First-principles data

TaSi2 in P6222, Mo migration by the vacancy mechanism, on Ta's site, paired with a vacancy of Ta by RPBE on r2SCAN geometries (remark: not checked against measurements) => solute-vacancy binding energy (positive if they attract) 0.16 eV
clean (001)-oriented slab of monoclinic HfO2, etch step F2(g) → F (on 1 Hf and 1 O) + F (on 2 Hf) (F2 breaking its F-F bond), cell area 1.06 nm² by ωB97M-V//r2SCAN+rVV10 (remark: not checked against measurements; the surface is metastable, as it has a lower form) => reaction energy (from the separated reactants to the product) -3.99 eV
amorphous mixed oxide of indium, gallium and zinc in the atomic proportions 1:2:1, O atom (bonded to 1 In, 2 Ga and 1 Zn; 2.83 Å from the defect) at an O vacancy holding two H (charge +2; as one H on metal and a hydroxyl; the missing O was bonded to 1 In, 2 Ga and 1 Zn; nearest metals Ga at 1.7 Å, Ga at 2.2 Å, In at 2.4 Å, Zn at 2.5 Å and Zn at 3.6 Å) by HSE06 on r2SCAN geometries (remark: such values missed their lab check; a learned potential made the glass) => quadrupole coupling C_Q of ¹⁷O 1.97 MHz
the gas-phase insertion WH2Cp2 + SiCl2 → WH(SiHCl2)Cp2 by PW6B95-D3(BJ)//ωB97X-D3(BJ) (remark: the same calculation in ωB97M-V missed its lab check on activation energies) => activation enthalpy at 298 K (from separated reactants, singlet path) 17.2 kJ/mol